## CaCo4O8 [R-3m]
revPBE results
remark: doubtful
density of states N(E) averaged over approximately EF ± 0.4 eV: 0.565 states/eV per atom
spin polarisation near the Fermi level: -64.96 %

## CsCl-type KBr
PBE results
calculated Eg: 4.14 eV
experimental value: KBr (NaCl structure, Fm-3m): band gap = 7.5 eV (approximate value)

## SrYGaO4 [I4mm, no. 107], at 8 GPa
PBE results
average volume per atom: 12.3 Å3/atom

## antifluorite Mg2Ge [Fm-3m, no. 225]
PBE results
calculated Eg: 0.15 eV
experimental value: band gap = 0.57 eV (0 K, indirect)